- PuP in Fm-3m: r2SCAN meta-GGA (remark: the magnetic order is undecided) net spin moment 2.50 μB/atom; vs experimental value: saturation moment per atom = 0.385 μB (NaCl type, extrapolated to 0 K)
- SmAgTe2 in P-3m1: r2SCAN meta-GGA (remark: 4f moments left out) net spin moment 0.00 μB/atom
- KLaCo2O5 in P4/mmm: r2SCAN+U net spin moment 0.00 μB/atom
- Na2AuAs in P41: r2SCAN meta-GGA net spin moment 0.00 μB/atom
- PbSe in P4/nmm: r2SCAN meta-GGA net spin moment 0.00 μB/atom
- BaYCuSe3 in Cmcm: r2SCAN+rVV10 net spin moment 0.00 μB/atom
- SrMo6S8 in R-3: r2SCAN meta-GGA net spin moment 0.12 μB/atom
- Lu3O3(BO3) in C2/m: r2SCAN+rVV10 net spin moment 0.00 μB/atom